Calculations on cubic antiperovskite Ca3GeO (+1.5% uniaxial deformation along [001], cell otherwise fixed) with BEEF-vdW yield an energy relative to the unstrained cell of 1.546 meV/atom and a uniaxial stress, positive in tension of 1.609 GPa.
Calculations on wurtzite-derived Mg2PN3 (uniaxially strained by +1% along [001]) with BLYP yield an energy relative to the unstrained cell of 0.480 meV/atom and a uniaxial stress, positive in tension of 1.497 GPa.
Calculations on D019 WCo3 (P63/mmc) ((10-10) in-plane biaxial strain of -1.5%) with EAM (force field) yield an energy relative to the unstrained cell of -35.23 meV/atom and a mean in-plane stress, positive in tension of 6.676 GPa.
Calculations on HfZr2TiO8 (I-42m) (+1% biaxial strain in the (001) plane) with DFT (PBEsol) yield an energy relative to the unstrained cell of 3.397 meV/atom and a mean in-plane stress, positive in tension of 4.942 GPa.
With DFT (PBEsol), we obtain for delafossite LaCuO2 (R-3m) (+2% uniaxial strain along [11-20]) an energy relative to the unstrained cell of 2.482 meV/atom and a uniaxial stress, positive in tension of 2.361 GPa.
Calculations on CsH2I (Pmmn) (+2.4% (001) biaxial strain, out-of-plane dimension fixed) with r2SCAN meta-GGA yield an energy relative to the unstrained cell of 2.219 meV/atom and a mean in-plane stress, positive in tension of 0.432 GPa.
With r²SCAN+D3(BJ)-ATM, we obtain for In6NP2As3 (P3m1) (+2% biaxial strain in the (0001) plane) an energy relative to the unstrained cell of 8.150 meV/atom and a mean in-plane stress, positive in tension of 2.538 GPa.
Calculations on alpha-CaF2 (sheared by +2.25% between the [001] and [110] axes) with PET-OMAD-S (machine-learned potential) yield an energy relative to the unstrained cell of 0.718 meV/atom and a shear stress of 0.773 GPa.
With OFR2, we obtain for BaPt2As (I-42d) (uniaxially strained by -2% along [110]) an energy relative to the unstrained cell of 1.215 meV/atom and a uniaxial stress, positive in tension of -0.669 GPa.
With PET-MAD-S 1.6 (machine-learned potential), we obtain for SnCGeSi5 (Pmm2) (sheared by +6.75% between the [001] and [010] axes) an energy relative to the unstrained cell of 19.04 meV/atom and a shear stress of 4.705 GPa.
With r2SCAN meta-GGA, we obtain for RbK2H2F (I4/mmm) ((001) in-plane biaxial strain of +1.5%) an energy relative to the unstrained cell of 1.424 meV/atom and a mean in-plane stress, positive in tension of 0.654 GPa.
Calculations on Mg8SeSTe6 (Pm) (uniaxially strained by -1% along [010]) with r2SCAN meta-GGA yield an energy relative to the unstrained cell of 0.403 meV/atom and a uniaxial stress, positive in tension of -0.415 GPa.